With DFT (r2SCAN), we obtain for Ga2GeTe [I-42d] (remark: doubtful) a static dielectric constant of 16.5.
Calculations on SrSnN2 [I-42d] with PBEsol+D3(BJ)-ATM (remark: doubtful) yield a static dielectric constant of 15.6.
With DFT (r2SCAN), we obtain for orthorhombic Bi$_2$GeO$_5$ [#36] a static dielectric constant of 32.6.
With DFT (r2SCAN), we obtain for trigonal BaPtWO$_6$ [#149] a static dielectric constant of 14.3.
With DFT (LDA), we obtain for rhombohedral Sr$_2$AsCl [#166] (+2% biaxial strain parallel to (0001)) (remark: doubtful) a static dielectric constant of 15.0.
Calculations on Cs4Au2SbP [Amm2] with DFT (r2SCAN) yield a static dielectric constant of 12.9.
Calculations on orthorhombic Sc$_2$Ga$_3$AlN$_6$ [#65] with DFT (PBEsol) (remark: doubtful) yield a static dielectric constant of 76.3.
With DFT (r2SCAN), we obtain for KAuC2 [P4/mmm] a static dielectric constant of 7.5.